Calculated properties

Within r2SCAN+rVV10, the band of the twist of CH2 bonded to C and N (3 modes per cell) at the reacting site after the step Si-H* + Hf(NEtMe)4 → Si-Hf(NEtMe)3* + HNEtMe on Si(111) with a full monolayer of H in on-top sites (supercell cross-section 1.2 nm²) (remark: not checked against measurements; this method's intensities are noisy on Si and Ge, and weak ones by twofold or more; the product may have lower forms) is found to have an IR intensity per cell with the field normal to the surface of 1.1 km/mol.
The band of the symmetric C-H stretch of CH3 bonded to N (3 modes per cell) at the reacting site after the step Hf(NEtMe)4 → Hf(NEtMe)3* + NEtMe* on bare β-Si3N4(0001) (1.5 nm² cell) was studied in DFT-PBEsol (remark: not checked against measurements; the product may have lower forms; rough, from few k-points), where its in-plane IR intensity per cell (x + y) equals 76 km/mol.
Within DFT-PBEsol, the band of the scissor of NH2 bonded to Si (the higher in wavenumber of 2 such; 4 modes per cell) on NH2-functionalized (101) face of α-cristobalite SiO2 (4.9 groups/nm²) (supercell cross-section 1.6 nm²) (remark: not checked against measurements; one of several forms of this termination; rough, from few k-points) is found to have an in-plane IR intensity per cell (x + y) of 27 km/mol.